Calculated properties

1. Cs2PtC2 [P-3m1], (11-20) surface, 11.5 Å film: r²SCAN average nearest-neighbor distance ⟨dNN⟩ 2.154 angstrom, film thickness measured between the outermost atomic centers 8.822 angstrom, smallest interatomic separation 1.268 angstrom
2. TaNb₃V₂C₆ [C2/m], (100) surface plane, film 9.2 angstroms in thickness: PBEsol average nearest-neighbor distance ⟨dNN⟩ 2.095 angstrom, film thickness measured between the outermost atomic centers 7.761 angstrom, smallest interatomic separation 1.969 angstrom
3. Pd2SnGe [Pmn21], (100) surface, 5.3 Å film: LDA average nearest-neighbor distance ⟨dNN⟩ 2.493 angstrom, film thickness measured between the outermost atomic centers 3.590 angstrom, smallest interatomic separation 2.429 angstrom
4. SnGe₄SeTe₄ [R3m], (112̄0) surface plane, film 8.4 angstroms in thickness: PBEsol average nearest-neighbor distance ⟨dNN⟩ 2.741 angstrom, film thickness measured between the outermost atomic centers 6.538 angstrom, smallest interatomic separation 2.592 angstrom
5. AlB2N3 [Cm], (010) surface, 5.3 Å film: PBE average nearest-neighbor distance ⟨dNN⟩ 1.527 angstrom, film thickness measured between the outermost atomic centers 4.042 angstrom, smallest interatomic separation 1.446 angstrom
6. Pt₂GaSb [Pmn2₁], (100) surface plane, film 7.6 angstroms in thickness: PBEsol average nearest-neighbor distance ⟨dNN⟩ 2.512 angstrom, film thickness measured between the outermost atomic centers 6.370 angstrom, smallest interatomic separation 2.465 angstrom
7. LiSc [P4/mmm], (110) surface plane, film 12.5 angstroms in thickness: PBEsol average nearest-neighbor distance ⟨dNN⟩ 2.938 angstrom, film thickness measured between the outermost atomic centers 10.45 angstrom, smallest interatomic separation 2.893 angstrom
8. Pt₃Ge [C2/m], (010) surface plane, film 3.9 angstroms in thickness: PBEsol average nearest-neighbor distance ⟨dNN⟩ 2.398 angstrom, film thickness measured between the outermost atomic centers 3.180 angstrom, smallest interatomic separation 2.335 angstrom
9. SnSeS [Imma], (110) surface, 5.3 Å film: r²SCAN average nearest-neighbor distance ⟨dNN⟩ 2.521 angstrom, film thickness measured between the outermost atomic centers 3.252 angstrom, smallest interatomic separation 2.466 angstrom
10. ZrTiGe₂Si₂ [F222], (110) surface plane, film 8.8 angstroms in thickness: PBE average nearest-neighbor distance ⟨dNN⟩ 2.568 angstrom, film thickness measured between the outermost atomic centers 8.004 angstrom, smallest interatomic separation 2.427 angstrom
11. Ni₂Cu [P3̄m1], (112̄0) surface plane, film 3.8 angstroms in thickness: PBE average nearest-neighbor distance ⟨dNN⟩ 2.387 angstrom, film thickness measured between the outermost atomic centers 2.488 angstrom, smallest interatomic separation 2.286 angstrom
12. C54 TiGe₂ [Fddd], (010) surface plane, film 4.3 angstroms in thickness: PBEsol average nearest-neighbor distance ⟨dNN⟩ 2.605 angstrom, film thickness measured between the outermost atomic centers 3.402 angstrom, smallest interatomic separation 2.597 angstrom